Calculated properties

DFT-PBE run on ZrOs [Pm-3m], (110) surface finished: work function φ = 4.27 eV
r²SCAN+rVV10 run on AuH2Pd3(100) surface [Cmmm, no. 65] finished: work function φ = 5.19 eV
r²SCAN+rVV10 run on N2SbTh2(103) surface [I4/mmm, no. 139] finished: work function φ = 3.02 eV
DFT (r2SCAN) run on Ni2TaAl [Fm-3m], (110) surface, no spin finished: work function φ = 4.48 eV
DFT-PBE run on PaRu3(221) surface [Pm-3m, no. 221] finished: work function φ = 3.82 eV
DFT (r2SCAN) run on HfCuSiAs [P4/nmm], (102) surface finished: work function φ = 4.23 eV
DFT (r2SCAN) run on Os [P63/mmc], (10-10) surface finished: work function φ = 5.08 eV; vs experiment: work function = 5.34 eV (single crystal, (10-10) face)
r²SCAN+rVV10 run on BaSi2(11-21) surface [P6/mmm, no. 191] finished: work function φ = 3.26 eV
DFT (r2SCAN) run on AuSiTh(11-22) surface [P-6m2, no. 187] finished: work function φ = 3.53 eV
DFT (r2SCAN) run on AcNiGe2 [Pmmn], (101) surface, no spin finished: work function φ = 2.77 eV
DFT (r2SCAN) run on Ir2Si2Th(103) surface [I4/mmm, no. 139] finished: work function φ = 4.01 eV
DFT (r2SCAN) run on WGa4 [Im-3m], (110) surface finished: work function φ = 4.57 eV
DFT-PBE run on Zr3Al [Pm-3m], (111) surface finished: work function φ = 4.10 eV
r²SCAN+rVV10 run on AcPt2Sn(001) surface [Pmma, no. 51] finished: work function φ = 3.53 eV
DFT-PBE run on cubic Laves phase NaPt2(111) surface finished: work function φ = 3.45 eV
DFT (r2SCAN) run on LaOsSi(001) surface [P4/nmm, no. 129] finished: work function φ = 2.23 eV
DFT (r2SCAN) run on BaGa2Ni(111) surface [Cmcm, no. 63], no spin finished: work function φ = 2.85 eV
r²SCAN+rVV10 run on NbSn2 [Fddd], (010) surface finished: work function φ = 4.13 eV
DFT (r2SCAN) run on Be12W(001) surface [I4/mmm, no. 139] finished: work function φ = 4.66 eV
DFT (r2SCAN) run on Ge2LaRh(111) surface [Cmcm, no. 63] finished: work function φ = 4.02 eV
DFT (r2SCAN) run on Al2Ge2Ra(100) surface [P4/nmm, no. 129] finished: work function φ = 3.42 eV
DFT (r2SCAN) run on ordered Mg1.5Hg0.5Pd(001) surface [P4/mmm, no. 123], another cut finished: work function φ = 4.03 eV
r²SCAN+rVV10 run on Sr3Ir4Sn4 [I-43m], (110) surface finished: work function φ = 2.68 eV
DFT (r2SCAN) run on BaRh2(011) surface [Imma, no. 74] finished: work function φ = 1.99 eV